{"formula": "NbTa3Hf2C6", "sg": "Cm", "xc": "MACE-MPA-0 (machine-learned potential)", "volume [Å³ per atom]": 11.6}
{"formula": "LuLaMgO4", "sg": "I4mm", "case": "at p = 3 GPa", "xc": "DFT (r2SCAN)", "lattice constant a [Å]": 3.789, "lattice constant c [Å]": 12.01, "density [g/cm³]": 7.746, "mean distance to the nearest neighbour [Å]": 2.046, "shortest distance from O to its first shell of neighbours [Å]": 1.895, "longest distance from O to its first shell of neighbours [Å]": 2.300}
{"formula": "In3Pd2", "sg": "C2/m", "case": "at p = 0.5 GPa", "xc": "DFT (PBEsol)", "density of states within about 0.2 eV of the Fermi level [states/eV per atom]": 0.404}
{"formula": "Hg6SeTe5", "sg": "Cmmm", "xc": "DFT (PBEsol)", "density of states within about 0.4 eV of the Fermi level [states/eV per atom]": 0.490}
{"formula": "Co2Mg9Ca", "sg": "P6/mmm", "case": "+1.6% strain along [1-100], no Poisson relaxation", "xc": "CHGNet 0.3.0 (machine-learned potential)", "energy relative to the unstrained cell [meV/atom]": 0.846, "uniaxial stress, positive in tension [GPa]": 0.704}
{"formula": "MnCrPGe", "sg": "Cm", "case": "ε_[100] = -2%, uniaxial", "xc": "MACE-MPA-0 (machine-learned potential)", "remark": "doubtful: it relaxed to a cell whose proportions differ from the given one's by over 8%", "energy relative to the unstrained cell [meV/atom]": 1.346, "uniaxial stress, positive in tension [GPa]": -1.685}
{"formula": "Zr2LaKSe6", "sg": "P4/mmm", "case": "at p = 4.5 GPa", "xc": "DFT (PBEsol)", "lattice constant a [Å]": 5.054, "lattice constant c [Å]": 10.15, "density [g/cm³]": 5.345, "mean distance to the nearest neighbour [Å]": 2.725, "shortest distance from K to its first shell of neighbours [Å]": 3.573, "longest distance from K to its first shell of neighbours [Å]": 3.851}
{"formula": "SnHfCd4O8", "sg": "P2/m", "case": "-0.5% isotropic strain within the (010) plane", "xc": "DFT (PBE)", "calculated smallest direct gap [eV]": 0.905}